Simulation summary

compound & system & theory & remark & adsorption energy for molecular (undissociated) adsorption, negative if favorable [eV] \\
\hline
clean (110) facet of Mo & dichlorobis(cyclopentadienyl)hafnium adsorbed, 1.12 nm² cell & optB88-vdW//r2SCAN+rVV10 & not checked against measurements & -2.06 \\
a-Si$_3$N$_4$ surface bearing 4.3 NH$_2$ groups and 4.3 NH groups per nm² & bis(2,4-dimethylpentadienyl)ruthenium adsorbed, 1.16 nm² cell & optB88-vdW//r2SCAN+rVV10 & not checked against measurements; one patch of a glass that a learned potential made; the slab has a lower form & -1.03 \\
methylated a-SiO$_2$ (SiOCH model) with 2.8 Si-CH$_3$ and 1.4 OH per nm² & NH3 adsorbed on a full inhibitor layer of (dimethylamino)trimethylsilane (bound by SiMe3(NMe2) + H* → SiC3H9* + C2H7N; 0.7 per nm²), 1.45 nm² cell & optB88-vdW//r2SCAN+rVV10 & r2SCAN+rVV10 missed its lab check on layers' densities and losses; one patch of a glass that a learned potential made; the slab may have a lower form & -0.43 \\
pristine TiN(100) & tricarbonyl(trimethylenemethane)ruthenium adsorbed on a full inhibitor layer of aniline (bound by aniline → C6H6N* + ½ H2; 4.5 per nm²), 1.78 nm² cell & r2SCAN+rVV10 & not checked against measurements; its electronic state is in doubt & -0.42 \\
clean (0001) facet of Ru & HfCl4 adsorbed on a full inhibitor layer of 1,2,4-triazole (bound by triazole → C2H3N3*; 3.8 per nm²), 1.57 nm² cell & rev-vdW-DF2//r2SCAN+rVV10 & not checked against measurements & -2.16 \\
clean (110) facet of W & tetrakis(dimethylamido)zirconium adsorbed, 1.13 nm² cell & RPBE//r2SCAN+rVV10 & not checked against measurements & -0.32 \\
chlorinated (-111) surface of monoclinic HfO$_2$ with terminal and bridging Cl coverages of 2.3 and 6.9 nm⁻², respectively & MoOCl4 adsorbed, 1.31 nm² cell & r2SCAN+rVV10 & not checked against measurements; includes the strain of a crowded layer & -0.62 \\
amorphous Al$_2$O$_3$ with 7.2 OH/nm² & MoOF4 adsorbed, 1.11 nm² cell & rev-vdW-DF2//r2SCAN+rVV10 & not checked against measurements; one patch of a glass that a learned potential made; the reference surface relaxed to a lower form; the slab has a lower form & -1.74 \\